[HSE06 hybrid DFT] B8P6SbAs [Amm2]: hole eff. mass (directional harmonic avg.) = 0.276 m_e, mixing energy relative to B4P3As and B4P3Sb in the I-42m structure = 7.488 meV per atom
[r²SCAN+rVV10] Y2NiZnO6 [R-3]: calculated electronic band gap = 1.62 eV
[r²SCAN+D3(BJ)] Cd4IBr7 [Pm]: me* = 0.29 m_e
[DFT (PBEsol)] FeCoAl2 [P4/mmm], substitutional Pt on the Co site, 1 in 8: substitutional energy = -0.90 eV
[HSE06 hybrid DFT] HfTe4 [P4/mcc] (remark: doubtful: it includes the strain energy of another functional's geometry): formation energy per atom = -0.61 eV/atom
[BEEF-vdW] Mg5La6Ag [Cmmm]: DOS within ~0.4 eV of EF = 1.117 states/eV per atom
[HSE06 hybrid DFT] TaPd2 [Immm], (100) surface, 4.3 Å film: calculated electronic band gap = 0.00 eV
[DD-RSH-CAM] Al4TiGeO10 [Amm2]: calculated largest eigenvalue gap in the neighborhood of the Fermi level = 7.150 eV, calculated HOMO-LUMO gap = 7.150 eV
[HSE06 hybrid DFT] BaAu2BiSb [P4/nmm] (remark: doubtful: it includes the strain energy of another functional's geometry): formation energy per atom = -0.64 eV/atom
[r2SCAN meta-GGA] MgNiF5 [C2/c], neutral native Mg interstitial, 28-atom cell (remark: not the ground state): calculated largest eigenvalue gap in the neighborhood of the Fermi level = 0.989 eV, calculated HOMO-LUMO gap = 0.019 eV
[r2SCAN meta-GGA] Ba3Pd4Au4 [I-42m], neutral Ba monovacancy, 33-atom cell, from the pure elements: energy of formation = 3.38 eV
[DFT (PBEsol)] Fe2Pt9Au [P4/mmm]: DOS within ~0.4 eV of EF = 0.949 states/eV per atom, electron spin polarization in an energy window around EF = -23.13 %, maximum site-projected spin moment = 3.261 μ_B
[r2SCAN meta-GGA] Hf2NiCu3Al2 [P3m1], (11-20) facet, 8.3 Å film: mean nearest-neighbor separation = 2.500 Å, distance between the top and bottom atomic planes of the slab = 6.363 Å, minimum nearest-neighbour distance = 2.357 Å
[DFT (PBEsol)] MoTlO4 [Cmmm]: reflectivity at 589 nm = 21.22 %, refractive index at a wavelength of 589 nm = 2.658, absorption index k at 589 nm = 0.339, refractive index at a wavelength of 193 nm = 1.832, absorption index k at 193 nm = 0.885
[HSEsol] CaIrCoSi2 [I-4m2], (100) facet, 4.0 Å film: calculated electronic band gap = 0.00 eV
[HSE06 hybrid DFT] Zr3Fe2Ir [P4/mmm]: net spin moment = 0.40 μ_B/atom